First-principles data

UI2Br4 (P-1) by r2SCAN+rVV10 -> volume 37.1 Å³/atom
GaYCs₂Cl₆ (P2₁/c, No. 14) by r2SCAN+rVV10 -> field gradient Vzz (Ga) 0.23 ×10²¹ V/m², field gradient's asymmetry (Ga) 0.68, quadrupole coupling size (Ga) 0.935 MHz, highest NQR line (Ga) 0.502 MHz
MoTi₃B₄ (Pm, No. 6) by r2SCAN meta-GGA -> colour CIELAB (L*) 76, colour CIELAB (a*) 0.00, colour CIELAB (b*) 2, colour CIELAB (C*) 2
GaCa₂Ge (P2₁/m, No. 11) by r2SCAN meta-GGA -> resistivity times mean free path along worst axis 66.1 ×10⁻¹⁶ Ω m²
Rh₅Fe (Cmmm, No. 65) by r2SCAN meta-GGA -> states at the Fermi level per eV per atom of its element (Fe 3d) 0.52, states at the Fermi level per eV per atom of its element (Rh 4d) 1.04
Y2MgPt4Al3 (P-4m2) by r2SCAN meta-GGA -> states at the Fermi level 0.47 per eV per atom
ScDy₃Tl₄S₈ (R-3m, No. 166) by HSE06 hybrid DFT (remark: 4f levels left out) -> calculated band gap 1.74 eV
Rh₄FeGe₂ (R-3m, No. 166) by r2SCAN meta-GGA -> log moment slope with log volume 0.46, hydrostatic bulk modulus 204 GPa
Zn₂AuCu (I-4m2, No. 119) by r2SCAN meta-GGA -> electrons per atom (filled shells, Cu 3d) 9.8, band centre from the Fermi level (filled shells, Cu 3d) -3.02 eV, electrons per atom (filled shells, Au 5d) 9.8, band centre from the Fermi level (filled shells, Au 5d) -5.42 eV, electrons per atom (filled shells, Zn 3d) 10, band centre from the Fermi level (filled shells, Zn 3d) -7.78 eV
GaCuCoSc (F-43m, No. 216) by r2SCAN meta-GGA -> interband ε2 (3 eV) 12, interband ε2 (5 eV) 13
RhGa₂Na₃O₆ (C2/m, No. 12) by r2SCAN meta-GGA -> mean electron effective mass 3.40 m_e
Ga₃IrY (Pm-3m, No. 221) by r2SCAN meta-GGA -> calculated band gap 0.00 eV
La3YGe2C (Immm) by r2SCAN meta-GGA -> states at the Fermi level per eV per atom of its element (La 5d) 0.16, states at the Fermi level per eV per atom of its element (La 4f) 0.028, states at the Fermi level per eV per atom of its element (Y 4d) 0.14, states at the Fermi level per eV per atom of its element (Ge 4s) 0.002, states at the Fermi level per eV per atom of its element (Ge 4p) 0.084, states at the Fermi level per eV per atom of its element (C 2p) 0.16
Sn₄PtCo₂ (R-3m, No. 166) by r2SCAN meta-GGA -> formation energy -0.10 eV/atom
Ni₅As (C2/m, No. 12) by r2SCAN meta-GGA -> log moment slope with log volume 4.84, hydrostatic bulk modulus 195 GPa
RhBa₆As₂Cl₃ (C2/m, No. 12) by r2SCAN+rVV10 -> formation energy -1.78 eV/atom
Sn₄ZnRh₂ (R-3m, No. 166) by r2SCAN meta-GGA -> elastic constant (C11) 126 GPa, elastic constant (C12) 73.0 GPa, elastic constant (C13) 62.5 GPa, elastic constant (C33) 179 GPa, elastic constant (C44) 31.9 GPa, elastic constant (C14) -6.6 GPa
OsBr₆Cl₂ (P2₁/c, No. 14) by r2SCAN+rVV10 shifted to the HSE06 gap -> calculated onset above band gap 0.17 eV, onset of direct absorption at 10 per μm 1.49 eV, direct absorption at 589 nm 7.1 per μm, efficiency of an ideal solar cell 0.5 μm thick by direct absorption 28.7 %
AlSrON (Pca2₁, No. 29) by r2SCAN shifted to the HSE06 gap -> refractive index at long wavelengths 1.93, electronic permittivity 3.73, refractive index at 589 nm 1.97, birefringence at long wavelengths 0.073, birefringence at 589 nm 0.084, Abbe number 30
SnIn₄HgS₈ (R3m, No. 160) by r2SCAN meta-GGA -> reflectance (450 nm) 30 %, reflectance (550 nm) 26 %, reflectance (633 nm) 24 %, reflectance (650 nm) 23 %
KCrO₆I (P2₁/c, No. 14) by r2SCAN+rVV10 -> distance to the next valence band 0.00 eV
Ag₃NaF₄ (Pmmn, No. 59) by r2SCAN meta-GGA -> mean electron effective mass 0.57 m_e
Zr₅As₂Te₄ (R-3m, No. 166) by r2SCAN+rVV10 -> electrons per atom (filled shells, Zr 4d) 3.2, band centre from the Fermi level (filled shells, Zr 4d) -2.82 eV, electrons per atom (filled shells, As 4s) 1.5, band centre from the Fermi level (filled shells, As 4s) -12.00 eV, electrons per atom (filled shells, As 4p) 3.7, band centre from the Fermi level (filled shells, As 4p) -4.11 eV
MnRuIr2 (I4/mmm) by r2SCAN meta-GGA -> interband ε2 (3 eV) 29, interband ε2 (5 eV) 7.7
TiHfSb (P4/nmm, No. 129) by r2SCAN meta-GGA -> formation energy -0.59 eV/atom
α-Bi₂O₅Se (Aem2, No. 39) by r2SCAN+rVV10 -> elastic constant (C44) 34.2 GPa, elastic constant (C55) 23.8 GPa, elastic constant (C66) 15.9 GPa
Pt₇Ba₂O₁₈ (P-1, No. 2) by r2SCAN meta-GGA -> nearest neighbours (Pt–O) 1.93 Å, nearest neighbours (Ba–O) 2.73 Å
Rb₃HSe₂O₈ (C2/m, No. 12) by HSE06 hybrid DFT -> calculated least direct gap 5.95 eV, calculated band gap with spin-orbit coupling 5.95 eV
NbHfY₂N₄ (P2/m, No. 10) by r2SCAN meta-GGA -> unscreened plasma energy of free electrons 5.13 eV, least unscreened plasma energy over polarisations 4.65 eV, lowest plasmon 2.57 eV, width of clear window above plasmon 0.00 eV, plasmonic quality −ε1/ε2 at 633 nm 1.2, sunlight absorbed by an opaque piece 36 %
NiLaC (P-1, No. 2) by r2SCAN meta-GGA -> electrons per atom (filled shells, La 5d) 2.1, band centre from the Fermi level (filled shells, La 5d) -2.55 eV, electrons per atom (filled shells, La 4f) 0.2, band centre from the Fermi level (filled shells, La 4f) -1.94 eV, electrons per atom (filled shells, Ni 3d) 8.8, band centre from the Fermi level (filled shells, Ni 3d) -2.17 eV
Al₅Rh₆Fe (Cmmm, No. 65) by r2SCAN meta-GGA -> electrons per atom (filled shells, Fe 3d) 6.4, band centre from the Fermi level (filled shells, Fe 3d) -4.14 eV, electrons per atom (filled shells, Rh 4d) 8.5, band centre from the Fermi level (filled shells, Rh 4d) -3.42 eV, electrons per atom (filled shells, Al 3p) 2.1, band centre from the Fermi level (filled shells, Al 3p) -4.64 eV
SnCu₂RbF₈ (P-1, No. 2) by r2SCAN+U -> plasma frequency 0.33 eV, rms Fermi velocity 0.59 ×10⁵ m/s, resistivity times mean free path 295 ×10⁻¹⁶ Ω m², lowest plasma frequency 0.15 eV, highest plasma frequency 0.49 eV, resistivity times mean free path along best axis 147 ×10⁻¹⁶ Ω m²